Simulation summary

| compound | symmetry | functional | net magnetization [μB/atom] |
|---|---|---|---|
| Cu₂TlTe₂ | #139 | HSEsol | 0.0 |
| LaPbCsF₆ | #143 | r2SCAN+rVV10 | 0.0 |
| LiV3O6 | P1 | r2SCAN+U | 0.4 |
| perovskite TaKO₃ | - | r²SCAN | 0.0 |